Simulation summary

compound & case & theory & remark & core-level C 1s binding-energy shift (relative to C bonded to 2 H, O and C in gaseous Hf(OEt)4) [eV] & initial-state part of the C 1s shift (relative to C bonded to 2 H, O and C in gaseous Hf(OEt)4) [eV] & final-state (screening) part of the C 1s shift (relative to C bonded to 2 H, O and C in gaseous Hf(OEt)4) [eV] \\
\hline
α-cristobalite SiO$_{2}$ (101) with silanol number α$_{OH}$ = 4.9 nm⁻² (single silanols) & C atom (bonded to 2 H, O and C; one of 4 alike) of intact adsorbed Hf(OEt)4, coverage 0.61 per nm² & r2SCAN ΔSCF on r2SCAN+rVV10 geometries & not checked against measurements; at best metastable, as a reacted form is lower & -0.42 & 0.36 & -0.78 \\